Calculations on a pair made of Si on the Al site and Hf on the Al site in wurtzite aluminum nitride (P6₃mc, no. 186) (q = 0, point group C1) with r2SCAN yield a mean separation of the defect's silicon atom from 3 neighbouring nitrogen atoms of 1.827 angstrom and a total spin moment m_spin of 0 μB.